Computed values

With rev-vdW-DF2, we obtain for MgCd2Te3 in Cc an average volume per atom of 35 Å^3/atom.